DFT results

r²SCAN+D3(BJ) predicts that C10Br22 (P-1) (-1.6% biaxial strain in the (100) plane) has an electronic density of states near the Fermi level (within about 0.4 eV) of 0.162 states/eV per atom, an elastic strain energy of 1.018 meV/atom and a ⟨σ_∥⟩ (tension positive) of -0.375 GPa.